DFT results

1. zinc-blende GaAs [F-43m], O on As's site next to O on As's site, charge +2, C2v symmetry: HSE06 at r²SCAN's lattice mean O–Ga distance over 3 neighbors of the other O of the defect pair in a 64-site cell with one k-point 2.005 Å, interatomic distance d_O–Ga averaged over 3 Ga atoms adjacent to one member of the defect's O pair (single-k-point calculation, 64-site supercell) 2.005 Å